gas-phase dissociation PH2(OEt) → PH(OEt) + H by ωB97M-V//ωB97X-D3(BJ) (remark: not checked against measurements) -> bond dissociation energy at 0 K 3.32 eV
the gas-phase dissociation 1-C4H8⁺ → CH2CHCH2CH2 + H⁺, parent molecule: 1-butene by ωB97M-V//ωB97X-D3(BJ) (remark: not checked against measurements) -> dissociation energy at 0 K 8.45 eV
rutile GeO2 (P42/mnm), H on O's site by r²SCAN -> Bader charge of the H atom (defect charge +1) -0.48 e
Nb(CH3O)3/NbSi2(10-12) (Si-terminated) by rev-vdW-DF2 -> net Bader charge on the adsorbate -0.29 e, work function change on adsorption (one adsorbate per 1.53 nm²) -0.95 eV, highest harmonic wavenumber of the adsorbate 3027 cm-1